DFT results

Q: What does RPBE give for interstitial C at the metastable form of the coincidence interface of NiAl(110) with N-terminated wurtzite AlN(000-1) (Γ = 1/0.93 atoms/nm², 8:11 interface supercell, twisted by 12.4°, AlN lattice strained 3.7% and -2.7%) (remark: the same calculation in r2SCAN missed its lab check; an idealized interface, with no sites tried inside the AlN; the clean interface may be only metastable; the fracture surfaces are metastable; the conductor would break within itself first)?
A: The solute-induced change in the work of separation per solute atom in the Rice-Wang model, solute on the NiAl side after fracture (negative = embrittling) is -0.40 eV.

Task: estimate the DFT-PBEsol result for As substituting for Si at the coincidence interface of B20 CoSi(001) with Ti(0001) (one solute atom per 1.15 nm², matched at 6:15 surface cells, rotated by 0°, Ti strained by 3.4% and -0.5%) (remark: the same calculation in r2SCAN missed its lab check; an idealized interface, with no sites tried inside the Ti; the partner has distorted; a lower structure may exist; a lower, rearranged form isn't counted; the interface was relaxed in a higher electronic state; the conductor would break within itself first).
Answer: Rice-Wang strengthening energy per solute atom (positive = strengthening, negative = embrittling), solute remaining on the Ti surface 0.02 eV

Q: What does DFT (r2SCAN) give for In at the Σ5 (001) twist grain boundary in bcc Mo (one solute atom per 0.99 nm²) (remark: only its sign was checked against measurements)?
A: The free-surface minus interface segregation energy per solute atom (Rice-Wang, negative = embrittling), with the most stable site on either fracture surface is -1.94 eV and the ΔW_sep per unit area with the solute on its preferred fracture surface, at the most stable site is -0.31 J/m^2.

Q: What does DFT (r2SCAN) give for Cu replacing Si at the NiSi2(111)/TiN(111) coincidence interface (Si-terminated NiSi2, Ti-terminated TiN) (Γ = 1/0.88 atoms/nm², 7:12 interface supercell, twisted by 10.9°, TiN lattice strained -2.8% and -2.8%) (remark: this method missed its lab check; an idealized interface, with no sites tried inside the TiN; the conductor would break within itself first)?
A: The solute-induced change in the work of separation per solute atom in the Rice-Wang model, solute on the NiSi2 side after fracture (negative = embrittling) is 0.11 eV and the shift in the work of separation per unit interface area due to segregation, for cleavage leaving the solute on NiSi2 is 0.02 J/m^2.

Task: estimate the DFT-PBEsol result for Cl at the Σ5 (210)[001] symmetric tilt grain boundary in bcc W (one solute atom per 0.90 nm²) (remark: only its sign in r2SCAN was checked against measurements; the fracture surfaces are metastable).
Answer: ΔW_sep per solute atom (Rice-Wang), as-cleaved solute site, negative for embrittlement -3.93 eV

Q: What does DFT (r2SCAN) give for Au-doped Σ3 (112)[1-10] symmetric tilt grain boundary of fcc Cu (1 solute atom per 0.63 nm²) (remark: only its sign was checked against measurements)?
A: The ΔW_sep per solute atom (Rice-Wang), as-cleaved solute site, negative for embrittlement is -0.31 eV and the change in work of separation per area, solute retained at the site exposed by cleavage is -0.08 J/m^2.

Task: estimate the RPBE result for B solute atom at a CSL interface of Rh(111) and Ti(0001) (Γ = 1/1.00 atoms/nm², 16:13 interface supercell, twisted by 13.9°, Ti lattice strained 1.6% and 1.6%) (remark: the same calculation in r2SCAN missed its lab check; an idealized interface, with no sites tried inside the Ti; a lower structure may exist; a lower, rearranged form on a fracture surface isn't counted; the conductor would break within itself first).
Answer: Rice-Wang strengthening energy per solute atom (positive = strengthening, negative = embrittling), solute remaining on the Rh surface -0.05 eV

Task: estimate the rev-vdW-DF2 result for Cu_Mo substitution at the coincidence-site-lattice interface between tetragonal MoSi2(110) and a graphene bilayer (interfacial area of 0.71 nm² per solute, 4:13 surface-cell matching, rotated 13.9°, strains of 2.1% and 1.8% applied to the graphene) (remark: the same calculation in r2SCAN missed its lab check; an idealized interface, with no sites tried inside the graphene).
Answer: solute-induced change in the work of separation per solute atom in the Rice-Wang model, solute on the MoSi2 side after fracture (negative = embrittling) -0.16 eV